DFT results

Compound & Symmetry & System & Method & Remark & Result \\
\hline
CH$_{3}$-capped (101) facet of SiO$_{2}$ in the α-cristobalite phase with 4.9 Si–CH$_{3}$ bonds per nm² & - & C atom (in C5H8O2; bonded to 2 C and O) of reacted acetylacetone (enol) (turned into C6H11O2 (with CH3 from the slab, on Si)), coverage = 0.61/nm2 & r2SCAN+rVV10 & other products may be lower & shortest bond length C-C 1.34 Å; longest bond length C-C 1.48 Å; bond length C-O 1.36 Å; height above the adsorbate-free surface's top heavy atom 1.0 Å \\
InGaZnO4 & P2/m & Hf on In's site next to a vacancy of In, Ga and Zn ordered in rows, charge -1, spin 1/2, on the In site with 6 O at a mean 2.19 Å and the In site with 6 O at a mean 2.19 Å, about C1 symmetry, nucleus: In with 6 O at 2.14 to 2.22 Å, 5.07 Å from the atom with the most spin & PBEsol on HSE06 geometries & the sign means little, as η is near 1 & quadrupole coupling eQVzz/h of ¹¹⁵In 150 MHz \\
monoclinic HfO$_{2}$ & P2$_{1}$/c, no. 14 & Bi$_{Hf}$ & G0W0 from r2SCAN + r2SCAN relaxation energies & spin-orbit coupling matters here, and is left out; a charge may not be stable; the host's gap may be too narrow; not converged with the cell's size; not checked against measurements & transition level above valence band (+1/0) 2.01 eV; transition level above valence band (0/-1) 1.85 eV \\
substitutional B at a site 3.0 Å below the Ru(10$\bar{1}$0) surface & - & - & rev-vdW-DF2 & this method missed its lab check on pure metals & substitution energy (B taken from gaseous BH3 minus 3/2 H2, Ru returned to solid Ru) 0.97 eV; segregation energy (from the like site 4.6 Å deep, negative if this site is favored) 0.04 eV \\